Task: estimate the RPBE result for substitutional Ru–V_Rh pair diffusion along the Σ3 (111)[1-10] symmetric tilt grain boundary in CsCl-type RhAl (remark: not checked against measurements).
Answer: migration barrier (along [1-10]) 2.39 eV, migration barrier (along [11-2]) 2.39 eV, migration barrier in the easiest direction minus the bulk's -1.37 eV and migration barrier in the easiest direction minus the bulk's, plus the segregation energy -1.39 eV

Task: estimate the DFT (r2SCAN) result for Mn substituting for Bi in orthorhombic strontium bismuth tantalate (No. 36).
Answer: unpaired electrons (charge +4) 0.0, unpaired electrons (charge +3) 1, unpaired electrons (charge +1) 3, unpaired electrons (charge 0) 4, unpaired electrons (charge -1) 5 and local moment on the Mn atom (charge +3, in its PAW sphere) 0.97 μB